First-principles data

Crystal, Symmetry, System, Functional, Remark, Result
gaseous SbS⁻, -, "triplet, anion of: antimony monosulfide", r2SCAN-D4//ωB97X-D3(BJ), "the singlet is spin-contaminated, so the true gap is probably about twice this", electronic energy of the singlet relative to the triplet 0.20 eV
Ga/Ta co-doped tetragonal ZrO2 (P42/nmc) with 3.12% Ga and 3.12% Ta on the cation sites, -, "zero external stress, random alloy modelled by one Zr30GaTaO64 SQS", r2SCAN+rVV10, -, effective coordination number of O 3.2; mean bond length of O 2.133 Å
4-atom Sn cluster on the Ta(110) surface, -, unreacted with the surface, RPBE, the same calculation in r2SCAN+rVV10 missed its lab check, energy of the heaped or upright form less the flat-lying form 1.08 eV
gallium arsenide (GaAs), -, "substitutional cobalt impurity at the gallium site, defect density 1e20 cm-3, -1 charge state, 3 unpaired spins, electron-phonon scattering not included", r2SCAN + T-matrix and Boltzmann transport, this method missed its lab check on dopants that give free carriers; the defect's scattering is probably a little low; leaves out scattering by the defect's spin or reorientation; the change in the bonds probably reaches beyond the atoms calculated, lattice thermal conductivity at 200 K 58.3 W/(m K); lattice thermal conductivity at 400 K 27.9 W/(m K); lattice thermal conductivity at 600 K 17.8 W/(m K)
tetragonal (P42/nmc) Hf0.5Zr0.5O2 doped with 18.8 at.% Ce (cation basis), -, "zero external stress, random alloy modelled by one Hf13Zr13Ce6O64 SQS", r2SCAN+rVV10, "the tetragonal cell is distorted, and is tetragonal only on average", effective coordination number of Ce 7.6; mean bond length of Ce 2.311 Å; effective coordination number of Hf 6.5; mean bond length of Hf 2.124 Å; effective coordination number of Zr 6.9; mean bond length of Zr 2.167 Å
Ti interstitial in a-Ta75Si25, -, "atom relaxed after insertion at the largest voids, unweighted mean over sites", r²SCAN, a learned potential made the glass, Bader charge of Ti (at rest) 0.93 e; Bader volume of Ti (at rest) 10.8 Å³; magnetic moment of Ti (at rest) 0.0 μB; distance from Ti to its nearest atom (at rest) 2.49 Å
gas-phase ion-pair formation e⁻ + Ir(MeCp)(chd) → Ir(MeCp)⁻ + chd⁺ + e⁻, -, "chd: 1,3-cyclohexadiene", B2GP-PLYP-D3(BJ)//ωB97X-D3(BJ), not checked against measurements, thermochemical threshold energy at 0 K 12.15 eV
Ba + Au system (two neutral atoms in free space), -, "different orbitals for different spins, lowest state found", scalar-relativistic r2SCAN, -, expectation value of S² (0.4 Å apart) 3.76; expectation value of S² (0.45 Å apart) 3.76; expectation value of S² (0.5 Å apart) 0.76; expectation value of S² (0.6 Å apart) 3.76; expectation value of S² (0.7 Å apart) 3.76; expectation value of S² (0.8 Å apart) 8.76
"ZrO2 + 3.12 at.% Sr (cation basis), orthorhombic Pbca, antipolar, with 1.56% of O sites empty to balance the dopant charge", -, "Zr31SrO63 SQS supercell, one configuration, matched to the polar phase's (111) plane at -1% biaxial strain, own lowest-energy orientation", PBEsol, not checked against measurements, shortest edge of the pseudocubic cell 5.021 Å; middle edge of the pseudocubic cell 5.082 Å; longest edge of the pseudocubic cell 5.243 Å
MgO, Fm-3m, "F on O's site next to a vacancy of Mg, in its lowest form at each charge", r²SCAN, not checked against measurements, "relaxation volume (charge -1, Fermi level at the valence band top) 2.2 Å³; relaxation volume (charge -1, Fermi level at the conduction band bottom) -7.6 Å³; slope of the formation energy with tensile biaxial strain in the (001) plane (charge -1, Fermi level at the valence band top, minimum over orientations) -56 meV/%; slope of the formation energy with tensile biaxial strain in the (001) plane (charge -1, Fermi level at the valence band top, maximum over orientations) -21 meV/%; slope of the formation energy with tensile strain under uniaxial stress along [110] (charge -1, Fermi level at the valence band top, minimum over orientations) -26 meV/%; slope of the formation energy with tensile strain under uniaxial stress along [110] (charge -1, Fermi level at the valence band top, maximum over orientations) -10 meV/%"
gas-phase reaction GeF4(PH3) → GeF4 + PH3, -, -, r2SCAN-D4//PBE0-D3(BJ), not checked against measurements, bond dissociation enthalpy at 298 K 14.9 kJ/mol
"clean Si(001) 2×1 surface, four-dimer cell", -, "reaction Ge2H6(g) → GeH3* + GeH3* (dissociative adsorption; the two halves go to facing atoms of two dimer rows) at whichever two nearby dimer atoms give the lowest path (bare Si and bare Si), 1.18 nm² slab cell", RPBE//r2SCAN+rVV10, "r2SCAN+rVV10 missed its lab check on barriers; a spin crossing wasn't calculated; a state with two lone dangling bonds may have a lower, spin-polarized form", activation barrier (from the adsorbed state) 0.71 eV; transition-state energy (relative to the separated reactants) 0.78 eV; overall barrier (largest rise from any state to a later one) 0.78 eV
low-density amorphous InGaZnO4 (4.75 g/cm³), -, "Ga atom (bonded to 4 O; 3.10 Å from the defect) at interstitial H (charge -1; as a hydroxyl; nearest metals Zn at 2.4 Å, In at 2.5 Å, Zn at 2.5 Å, Zn at 2.9 Å and Ga at 3.1 Å)", r²SCAN, "not checked against measurements; a learned potential made the glass; metals trap two of the electrons, and in HSE06 such forms are almost never as stable as charge +1; without the cell's charged background, about 0.2 eV higher per unit of positive charge; with the core hole its sign may differ", initial-state Ga 1s binding-energy shift (relative to its element's mean in the defect-free film) -0.22 eV; initial-state Ga 1s binding-energy shift (relative to the same atom without the defect) 0.02 eV
cyclo[CH(SiCl3)CHCHCHCH] adsorbed on Si-terminated C49-TiSi2(021) (axes a < c < b), -, -, optB88-vdW//rev-vdW-DF2, the same calculation in rev-vdW-DF2 missed its lab check on binding energies, harmonic free energy of adsorption at 10 Pa (200 °C) 0.25 eV; harmonic free energy of adsorption at 10 Pa (300 °C) 0.56 eV; harmonic free energy of adsorption at 10 Pa (400 °C) 0.86 eV
protolytic cleavage of a ligand from AlCl3 by (CH3)3CNH2 yielding Al((CH3)3CNH)Cl2 and HCl in the gas phase, -, -, r2SCAN-D4//ωB97X-D3(BJ), -, reaction enthalpy at 298 K 54.4 kJ/mol
wurtzite GaN with Ca on 12.5% of the cation sites and compensating vacancies on 4.17% of the N sites, -, "σ = 0, Ga42Ca6N46 SQS (one configuration), homogeneous P reversal, wurtzite → h-BN-like → inverted wurtzite", r2SCAN+rVV10, -, mean travel of the anions relative to the cations 1.167 Å; effective charge of an anion over its travel -2.99 e
gas-phase reaction SiCl3(CH2CH2CH3) + cyclo[NHSiH2NHSiH2] → SiCl2(CH2CH2CH3)(cyclo[NSiH2NHSiH2]) + HCl, -, second reactant: a molecular model of a silazane ring of two Si; surface modeled: silicon nitride, transition-state theory with Eckart tunneling on r2SCAN-D4//ωB97X-D3(BJ), "not checked against measurements; a structure keeps a stray imaginary mode; part of the path wasn't followed, so the barrier may be higher", "log10 of the rate constant in cm³ molecule⁻¹ s⁻¹ (100 °C, high-pressure limit) -23.0; log10 of the rate constant in cm³ molecule⁻¹ s⁻¹ (200 °C, high-pressure limit) -21.6; log10 of the rate constant in cm³ molecule⁻¹ s⁻¹ (300 °C, high-pressure limit) -20.6; log10 of the rate constant in cm³ molecule⁻¹ s⁻¹ (400 °C, high-pressure limit) -19.9"
amorphous In-Ga-O with In:Ga = 1:5, -, "O atom (bonded to 1 In and 2 Ga; 3.17 Å from the defect) at an O vacancy (charge 0; the missing O was bonded to 3 Ga; nearest metals Ga at 1.5 Å, Ga at 1.8 Å, Ga at 2.1 Å, Ga at 3.2 Å and Ga at 3.5 Å)", LAK on r2SCAN geometries, such values missed their lab check; a learned potential made the glass, quadrupole coupling C_Q of ¹⁷O 4.65 MHz
the gas-phase dissociative ionization e⁻ + SnH2(iPr) → SnH2⁺ (as loosely held pieces) + iPr + 2 e⁻, -, -, r2SCAN-D4//ωB97X-D3(BJ), not checked against measurements, thermochemical threshold energy at 0 K 9.15 eV
"w-Al0.67Sc0.33N(0001) capacitor (Al(111) electrodes, shorted, V = 0)", -, "8 cation planes thick, ordered alloy with zigzag chains of the rarer cation, fcc Al strained to fit the film, abrupt single-domain model, with 1/3 F added for each outermost cation at its top interface, polarized toward the top interface, at the interface that the polarization points toward", r2SCAN+rVV10, not checked against measurements; an electrode reconstructed, greatest height of the film's N beyond its outermost cations -0.49 Å
Mn at the coincidence interface of Cu(001) with TiN(001), -, "substituting for Cu 1.3 Å from the interface plane, one solute atom per 0.83 nm², matched at 13:9 surface cells, rotated by 33.7°, TiN strained by 1.5% and 1.5%", r²SCAN, "not checked against measurements; an idealized interface, with no sites tried inside the TiN", segregation energy from a substitutional site in bulk Cu (negative if bound) -0.31 eV
bare Rh(111), -, "reaction Me* + H* → CH4 (ligand's removal by adsorbed hydrogen; following CH4 → Me* + H*), 0.99 nm² cell", r2SCAN+rVV10, r2SCAN+rVV10's magnetism here may be an artefact; the reference surface isn't in its lowest form, zero-point correction to the activation barrier 0.00 eV; zero-point correction to the reaction energy (to the separated products) 0.12 eV
hexagonal lanthanum oxide, P-3m1, "substitutional chromium impurity at the lanthanum site, charge-state-specific ground-state geometry", r²SCAN, not checked against measurements, transition level above valence band (+1/0) 2.46 eV; pressure coefficient of the transition level's height above the valence band (+1/0) -17 meV/GPa; pressure coefficient of the transition level's depth below the conduction band (+1/0) 19 meV/GPa
dissociative electron capture by InCl2(NSi2H6) in the gas phase giving InCl2 + NSi2H6⁻, -, -, ωB97M-V//ωB97X-D3(BJ), not checked against measurements, thermochemical threshold energy at 0 K 0.25 eV
the Σ55 (756)[11-2] symmetric tilt grain boundary in bcc W, -, -, PBEsol + Landauer transport, the same calculation in r2SCAN missed its lab check, specific resistance 1.19 fΩ m²; mean electron reflection probability 52.4 %; Landauer conductance per area 0.4411 ×10¹⁵ S/m²
amorphous In-Zn-O with In:Zn = 5:1, -, "O atom (bonded to 4 In; 3.27 Å from the defect) at interstitial H (charge -1; as a hydroxyl; nearest metals In at 2.7 Å, In at 2.8 Å, In at 2.8 Å, In at 2.8 Å and In at 2.9 Å)", r²SCAN, "not checked against measurements; a learned potential made the glass; metals trap two of the electrons, and in HSE06 such forms are almost never as stable as charge +1; includes a lasting rearrangement of the glass; without the cell's charged background, about 0.2 eV higher per unit of positive charge; with the core hole its sign may differ", initial-state O 1s binding-energy shift (relative to its element's mean in the defect-free film) 0.36 eV; initial-state O 1s binding-energy shift (relative to the same atom without the defect) -0.04 eV
"the aqueous cleavage of the In-O bond of In(OH)2(H2O)-OZn(OH)(H2O)2 (a cluster model of an oxide of In, Ga, Zn or Sn, such as IGZO or ITO) by HF with H3O⁺", -, "3 further explicit waters, etchant at 1 mol/L, its parts already together, an alternative to the lowest path found, a path on which the metal first binds the new group", r2SCAN-D4/SMD//B3LYP-D4, "this method missed its lab check; the metal has fewer neighbors than in many solids, so may react far more easily than its film; the metal may hold too few waters; ωB97M-V's barriers on metals are below measured ones; forms with a further bridge, which can be much lower, were left out", Gibbs energy barrier at 25 °C (largest rise from the reactants or any minimum reached first) 44.6 kJ/mol
free-standing puckered monolayer SnS with two neighboring sulfur vacancies in the same atomic plane, -, -, r2SCAN+rVV10, the same atoms are lower as another defect; such values missed their lab check, transition level above valence band (0/-1) 1.40 eV; transition level below conduction band (0/-1) 0.47 eV; transition level relative to the vacuum level (0/-1) -3.55 eV
alpha-AlF3, R-3c, B on Al's site, r2SCAN with HSE06 band edges, the host's gap may be too narrow, transition level above valence band (0/-1) 9.32 eV; transition level below conduction band (0/-1) 1.20 eV
wurtzite GaN with 8.33% Ca and 8.33% Zr on the cation sublattice, -, "(0001) film, ε_xx = ε_yy = +2%, single SQS cell (Ga40Ca4Zr4N48)", r2SCAN+rVV10, -, mean Bader charge of Ga 1.64 e; mean Bader charge of Ca 1.47 e; mean Bader charge of Zr 2.32 e; mean Bader charge of N -1.68 e
gas-phase reaction Si(CH3)3(N(CH3)2) → Si(CH2)(CH3)(N(CH3)2) + CH4, -, -, PBE0-D3(BJ), -, magnitude of the transition state's imaginary frequency 1308 cm-1; C-H distance in the transition state (breaking bond) 1.672 Å; Si-C distance in the transition state (breaking bond) 2.234 Å; C-H distance in the transition state (forming bond) 1.334 Å
ordered Hf0.5Zr0.5O2, P-1, "substitutional silicon impurity at the hafnium site, ordered phase of the alloy", DD-RSH-CAM, the carriers may be the host's own; a charge may not be stable, transition level above valence band (+4/+2) 1.24 eV; transition level below conduction band (+4/+2) 5.28 eV; transition level above valence band (+2/0) 1.97 eV; transition level below conduction band (+2/0) 4.54 eV